{"formula": "baddeleyite-type hafnium oxide", "case": "Ca-Li pair (Ca_{Hf}–Li_{i}), charge 0, spin 1/2, about C1 symmetry, nucleus: Hf with 7 O at 2.05 to 2.24 Å, 2.12 Å from the atom with the most spin", "xc": "HSE06", "remark": "this charge is never the stable one", "net spin on the atom (in its Voronoi cell) [electrons]": -0.006, "net p spin on the atom (in its PAW sphere) [electrons]": -0.001, "net d spin on the atom (in its PAW sphere) [electrons]": -0.006}